Q: What does detailed balance with unit sticking on optB88-vdW//rev-vdW-DF2 give for adsorbed SiH3F on Si–Ti-terminated C54-TiSi2(131) (lattice constants ordered a < b < c) (remark: the same calculation in rev-vdW-DF2 missed its lab check on binding energies)?
A: The lg(k_des/s⁻¹) at T = 200 °C is 4.0, the lg(k_des/s⁻¹) at T = 300 °C is 6.2 and the lg(k_des/s⁻¹) at T = 400 °C is 7.7.

Q: What does DFT-r2SCAN give for a Mn_{Ga} center in zinc-blende GaAs (charge-state-specific ground-state geometry)?
A: The (0/−1) CTL above the VBM is 0.10 eV, the pressure coefficient of the (0/-1) transition level relative to the valence band maximum is 8 meV/GPa and the pressure coefficient of EC − ε(0/-1) is 103 meV/GPa.
Measurements on GaAs (F-43m) find a defect level above the valence band of 0.1 eV (for Mn, acceptor, rounded value).

Task: estimate the PBE0-D3(BJ)//ωB97X-D3(BJ) result for the gas-phase dissociative electron attachment e⁻ + Ru(EtCp)Et(CO)2 → Ru(EtCp)(CO)2 + C2H5⁻ (remark: not checked against measurements).
Answer: thermochemical threshold at 0 K 2.50 eV

Q: What does DFT-r2SCAN give for wurtzite-structure AlN containing 8.33 at.% magnesium and 8.33 at.% hafnium relative to total cations ((0001) film, εxx = εyy = +1%, single SQS cell (Al40Mg4Hf4N48), single ferroelectric domain) (remark: not checked against measurements)?
A: The C11 is 341 GPa, the C12 is 127 GPa, the C13 is 113 GPa, the C33 is 277 GPa and the C44 is 115 GPa.

Q: What does ωB97X-D3(BJ) give for gaseous HfF4(CO) (name: carbonyltetrafluorohafnium)?
A: The max. bond angle F-Hf-F is 115 deg.

Q: What does transition-state theory on r2SCAN+rVV10 give for the reaction H* + H* → H2(g) (recombinative desorption; both atoms leave one Ge atom) with both atoms from the first of two neighbouring top atoms that aren't dimerised (GeH-H and GeH-H) on H-covered Ge(001)-2×1, strained by +1.5% in its plane (2.64 nm² cell) (remark: this method missed its lab check on barriers)?
A: The common logarithm of the reaction rate constant over the barrier (s⁻¹) at T = 300 °C is -0.3, the common logarithm of the reaction rate constant over the barrier (s⁻¹) at T = 400 °C is 1.7 and the common logarithm of the reaction rate constant over the barrier (s⁻¹) at T = 500 °C is 3.3.

Q: What does harmonic transition-state theory on r2SCAN+rVV10//rev-vdW-DF2 give for the reaction Ir(CH3C(O)CHC(CH2)O)(acac)2* → Ir(acac)2* + CH3C(O)CHC(CH2)O* on Si-terminated IrSi(011) (axes b < a < c) (acac: acetylacetonate) (remark: the same calculation in rev-vdW-DF2 missed its lab check on barriers; the barrier may be too low, as DFT didn't follow the whole path; DFT didn't follow the whole path)?
A: The log10 of the forward rate coefficient in s⁻¹ at 200 °C is -0.9, the log10 of the forward rate coefficient in s⁻¹ at 300 °C is 1.5, the log10 of the forward rate coefficient in s⁻¹ at 400 °C is 3.1 and the log10 of the reverse rate coefficient in s⁻¹ per surface site at 300 °C, for unit coverages of the reacting species is -21.4.

Q: What does transition-state theory on optB88-vdW//r2SCAN+rVV10 give for MoO2Cl2 adsorbed on a full inhibitor layer of bis(dimethylamino)dimethylsilane (bound by SiMe2(NMe2)2 → SiC4H12N* + C2H6N*; 1.3 per nm²) on clean W(110) (A = 1.48 nm², P = 10 Pa) (remark: not checked against measurements; with estimated vibrations)?
A: The base-10 logarithm of the equilibrium fractional coverage of the intact adsorbate at 400 °C, without reactions is 0.0.

Task: estimate the DFT-r2SCAN result for an O atom (bonded to 2 In and 1 Ga; to 2 In, 1 Ga and 1 Zn without the defect; 2.88 Å from the defect) at an O vacancy holding two H (charge +2; as one H on metal and a hydroxyl; the missing O was bonded to 2 In and 1 Ga; nearest metals Ga at 1.9 Å, In at 2.0 Å, In at 2.3 Å, Ga at 3.3 Å and Zn at 3.6 Å) in a-InGaZnO4 (cooling rate 3 K/ps) (remark: not checked against measurements; a learned potential made the glass; without the cell's charged background, about 0.2 eV higher per unit of positive charge; with the core hole its sign may differ).
Answer: O 1s XPS binding energy shift (initial-state approximation) referenced to the mean of all O sites in the defect-free film 0.37 eV and initial-state ΔBE(O 1s) vs. the same atom without the defect 0.19 eV

Task: estimate the DFT-r2SCAN result for Sb substituting for Ga at an extrinsic stacking fault (ESF) on (0001) in GaN [#186] (net charge 0 e) (remark: not checked against measurements; a lower structure may be missing).
Answer: ΔE_seg (site adjacent to the fault plane, nearest position, negative = segregation favored) -0.058 eV, E_seg at the most stable site near the fault, negative for binding -0.072 eV and Δγ per 1% of sites (dilute random solution estimate) -2.0 mJ/m²

Task: estimate the DFT-r2SCAN result for an In atom (bonded to 6 O; 3.80 Å from the defect) at an O vacancy holding one H (charge +1; as H on metal; the missing O was bonded to 3 In; nearest metals In at 2.0 Å, In at 2.1 Å, In at 2.8 Å, In at 3.3 Å and In at 3.7 Å) in non-crystalline In-Zn oxide of metal composition In:Zn = 2:1 (remark: not checked against measurements; a learned potential made the glass; without the cell's charged background, about 0.2 eV higher per unit of positive charge; with the core hole its sign may differ).
Answer: In 1s XPS binding energy shift (initial-state approximation) referenced to the mean of all In sites in the defect-free film 0.00 eV and initial-state ΔBE(In 1s) vs. the same atom without the defect 0.30 eV

Task: estimate the DFT-HSE06 result for Cu migration by the interstitial mechanism in MgO [Fm-3m] (path: the lowest for long-range travel, charge +1) (remark: not checked against measurements).
Answer: migration barrier 0.27 eV, pressure derivative of the migration barrier, dE_m/dP 1.2 Å^3, strain derivative of the migration barrier for biaxial strain in the (001) plane (tensile positive), minimum over orientations -230 meV/%, highest slope of migration energy vs. tensile biaxial strain in the (001) plane among hop orientations 90 meV/%, smallest signed change in migration barrier per unit tensile strain over all orientations, uniaxial stress along [110] -155 meV/% and upper limit over orientations of the slope of hopping barrier versus tensile strain, uniaxial loading along [110] 43 meV/%

Task: estimate the r2SCAN+rVV10//rev-vdW-DF2 result for Si adlayer on the Co(0001) surface (0.85 nm² surface supercell) (remark: not checked against measurements; at best metastable in rev-vdW-DF2; its magnetic state may differ from rev-vdW-DF2's).
Answer: average formation energy per adsorbed species at 16.5 per square nanometre, relative to SiH4 and H2 in the gas phase -0.50 eV

Q: What does RPBE give for V_{Au}-mediated Pd_{Au} diffusion in face-centered cubic Au (path: the lowest for long-range travel) (remark: a rival form or path lies close; the same calculation in PBEsol missed its lab check)?
A: The pressure derivative of the migration barrier, dE_m/dP is 3.8 Å^3, the strain derivative of the migration barrier for biaxial strain in the (111) plane (tensile positive), minimum over orientations is -20 meV/%, the highest slope of migration energy vs. tensile biaxial strain in the (111) plane among hop orientations is -14 meV/%, the smallest signed change in migration barrier per unit tensile strain over all orientations, uniaxial stress along [100] is -49 meV/% and the upper limit over orientations of the slope of hopping barrier versus tensile strain, uniaxial loading along [100] is 21 meV/%.

Task: estimate the r2SCAN+rVV10 result for one NO molecule in silicon oxycarbide (amorphous, 9 at% C, 0 at% H, model formula Si42C10O64) (remark: not checked against measurements; the glass is a bond-switching model; the search can miss sites where the gas takes an electron or reacts).
Answer: energy of solution at the energetically preferred site (w.r.t. the free gas, negative means bound, median of 5 model cells) -0.38 eV and ΔE_sol with ZPE (most stable site, relative to the free gas, < 0 if bound, median of 5 cells) -0.35 eV

Q: What does transition-state theory on optB88-vdW//r2SCAN+rVV10 give for the reaction [C2H3O2]* + MoOCl4 → Cl* + [C2H3O2]MoOCl3* at a full inhibitor layer of acetic acid (bound by AcOH → C2H3O2* + ½ H2; 5.6 per nm²) on bare TiN(100) surface (A = 1.78 nm², P = 10 Pa) (remark: not checked against measurements; an unconfirmed saddle; each molecule is taken to wait as the bound ion; with estimated vibrations)?
A: The log10 of the reverse rate constant in s⁻¹ at 400 °C is 0.3.

Q: What does DFT-r2SCAN give for an O atom (bonded to 1 In and 2 Ga; 2.71 Å from the defect) at interstitial H (charge +1; as a hydroxyl; nearest metals Ga at 2.3 Å, Ga at 2.4 Å, Ga at 2.5 Å, Ga at 2.8 Å and Ga at 3.4 Å) in non-crystalline In-Ga oxide of metal composition In:Ga = 1:5 (remark: not checked against measurements; a learned potential made the glass; includes a lasting rearrangement of the glass; without the cell's charged background, about 0.2 eV higher per unit of positive charge; with the core hole its sign may differ)?
A: The O 1s XPS binding energy shift (initial-state approximation) referenced to the mean of all O sites in the defect-free film is -0.04 eV and the initial-state ΔBE(O 1s) vs. the same atom without the defect is 0.06 eV.

Q: What does B2GP-PLYP-D3(BJ)//ωB97X-D3(BJ) give for dissociative electron attachment to gas-phase ZrI3 yielding I⁻ and ZrI2 (remark: not checked against measurements)?
A: The thermochemical threshold at 0 K is 0.96 eV.

Task: estimate the rev-vdW-DF2 result for Hacac adsorbed on Ir(111) (Hacac: acetylacetone (enol)) (remark: this method missed its lab check on binding energies).
Answer: harmonic Gibbs free energy of adsorption at 10 Pa and 200 °C 0.00 eV, harmonic Gibbs free energy of adsorption at 10 Pa and 300 °C 0.30 eV and harmonic Gibbs free energy of adsorption at 10 Pa and 400 °C 0.60 eV

Task: estimate the DD-PBE0 on HSE06 geometries result for the (Ge_{Si} + Zn_{Si}) complex in Si-I (charge 0, spin 1, about Cs symmetry, nucleus: Si with 3 Si at 2.35 to 2.36 Å and 1 Ge at 2.40 Å, 2.4 Å from the atom with the most spin, mean of 2 alike) (remark: the ground state is unsure; the isotropic part lacks core polarization).
Answer: Si-29 contact hyperfine constant -1.47 MHz and A_dip(²⁹Si) (A∥ = A_iso + 2A_dip) -2.49 MHz

Q: What does DFT (LDA) give for Hf0.5Zr0.5O2:Te (Pca2₁, Te on 3.12% of cation sites) (zero stress, one Zr16Hf15TeO64 SQS supercell, coherent switching path through the t-phase) (remark: the same calculation in r2SCAN+rVV10 missed its lab check; real films switch at far lower fields)?
A: The intrinsic switching field from the maximum slope of the energy path, forward is 17.0 MV/cm and the intrinsic Ec from the steepest slope of the path (backward) is 17.0 MV/cm.

Q: What does rev-vdW-DF2 give for BCl3 adsorbed on bare Ni(111) (coverage 1.20 per nm², intact) (remark: the same calculation in r2SCAN+rVV10 missed its lab check; at best metastable, as a reacted form is lower in r2SCAN+rVV10)?
A: The E_slab+ads − E_slab − E_ads,free is -1.15 eV.

Q: What does DFT (LDA) give for HfO2 in the tetragonal P42/nmc structure with In replacing 6.25% of the cations, charge-balanced by vacancies on 1.56% of the O sites (film constrained in plane to the (001) net of the polar phase, biaxially strained by 0%, own lowest-energy orientation, alloy modeled by one Hf30In2O63 SQS) (remark: not checked against measurements; the tetragonal cell is distorted, and is tetragonal only on average)?
A: The computed band gap (counting any defect levels) is 3.60 eV.

Q: What does ωB97X-D3(BJ) give for gaseous AlMe3(OMe2)⁻ (doublet, in loosely held pieces, anion of: (dimethyl ether)trimethylaluminium)?
A: The ZPE is 4.823 eV.